First-principles data

Calculations on the Co-Ni-Zn compound CoNi$_{2}$Zn (P4/mmm) with PBEsol yield a density of states within about 0.2 eV of the Fermi level of 0.878 states/eV per atom, a mean Fermi velocity of 3.008 10⁵ m/s, a spin polarisation near the Fermi level of -57.38 % and a largest spin moment on one atom of 1.682 μB.
With PBEsol, we obtain for Vac$_\text{Pd}^{×}$ (site 3 of 5) in Y-Ta-Pd compound Y$_{3}$TaPd$_{12}$ (P4/mmm) (32 atoms per supercell) a density of states within about 0.4 eV of the Fermi level of 0.288 states/eV per atom.
With r2SCAN, we obtain for ordered Cu$_{2}$ZnSn$_{0.5}$Ge$_{0.5}$Se$_{4}$ (Amm2) a volume of 22.5 Å³/atom.
With PBEsol, we obtain for a (010)-oriented surface of calcium zirconium nitride (CaZr$_{5}$N$_{6}$) (C2/m) (9.7 Å thick) a calculated band gap of 0.00 eV.
Calculations on a (100)-oriented surface of Co-Pd compound Co$_{6}$Pd (I4/mmm) (3.8 Å thick) with r2SCAN yield a density of states within about 0.2 eV of the Fermi level of 0.938 states/eV per atom, a spin polarisation near the Fermi level of -68.21 % and a largest spin moment on one atom of 2.157 μB.
Calculations on a (0001)-oriented surface of yttrium lutetium oxide (YLuO$_{3}$) (R$\bar{3}$) (5.0 Å thick) with HSE06 yield a mean distance to the nearest neighbour of 2.090 Å, a distance between the film's outermost nuclei of 3.664 Å and a shortest distance between two atoms of 2.057 Å.
With vdW-DF2, we obtain for a (110)-oriented surface of Ru-Co-Cu-Al compound Ru$_{2}$CoCuAl$_{2}$ (P4/mmm) (8.2 Å thick) a work function of 5.00 eV.
With r2SCAN+SOC, we obtain for the Rh-Pt-Al compound Rh$_{3}$PtAl$_{4}$ (P4/mmm) (remark: doubtful: it includes the strain energy of another functional's geometry) a formation energy of -1.10 eV/atom.
With SOGGA, we obtain for a (10$\bar{1}$0)-oriented surface of Ga$_{6}$P$_{5}$As (P31m) (5.8 Å thick) (remark: doubtful: it includes the strain energy of another functional's geometry) a surface energy of 0.83 J/m2.
With r2SCAN+rVV10, we obtain for the Co-Ag-Al compound CoAg$_{2}$Al$_{2}$ (R3m) a density of states within about 0.2 eV of the Fermi level of 0.315 states/eV per atom, a spin polarisation near the Fermi level of -6.40 % and a largest spin moment on one atom of 1.706 μB.
Calculations on a (010)-oriented surface of calcium platinum silicide (CaPtSi) (Pnma) (8.7 Å thick) with r2SCAN+SOC yield a work function of 3.44 eV.
Calculations on a (100)-oriented surface of ordered In$_{0.6}$Ga$_{0.4}$P$_{0.2}$Sb$_{0.8}$ (Imm2) (8.8 Å thick) with LDA (remark: doubtful: it includes the strain energy of another functional's geometry) yield a surface energy of 0.54 J/m2.
With MACE-MPA-0 (machine-learned potential), we obtain for C$_\text{i}^{×}$ in Ca-Ag-Al compound Ca$_{3}$Ag$_{2}$Al$_{7}$ (R$\bar{3}$m) (48-atom host supercell, chemical potentials taken from the elemental phases) a formation energy of 1.68 eV.
Calculations on W$_\text{Ti}$ (8-fold site) in titanium germanide (Ti$_{5}$Ge$_{3}$) (P6$_{3}$/mcm) (site fraction 1/20) with PBEsol yield a density of states within about 0.4 eV of the Fermi level of 0.746 states/eV per atom.
With PBEsol, we obtain for a (11$\bar{2}$0)-oriented surface of Hf-Cu-Zn compound HfCuZn (P$\bar{6}$m2) (10.7 Å thick) a surface energy of 1.96 J/m2.
With PBEsol, we obtain for the (111) surface of TiRh3 (Pm-3m) (8.8 Å film) a work function of 4.84 eV.